Simulation summary

Calculations on the initial uptake of pentakis(dimethylamido)tantalum with no inhibitor on bare Ru(0001) versus amorphous SiO2 with 4.1 OH per nm² (precursor at 10 Pa) with transition-state theory on optB88-vdW//r2SCAN+rVV10 (no better than guessing on published processes) (remark: r2SCAN+rVV10 missed its lab check on sticking probabilities; first steps on ideal surfaces, not a film's selectivity; one patch of a glass that a learned potential made; the slab has a lower form; this approach missed its lab check on selectivity; uptake on Ru(0001) may be too high) yield a log10[uptake rate on Ru(0001) / uptake rate on SiO₂] at 150 °C of 0.0, a log10[uptake rate on Ru(0001) / uptake rate on SiO₂] at 250 °C of 0.0 and a log10[uptake rate on Ru(0001) / uptake rate on SiO₂] at 350 °C of 0.0.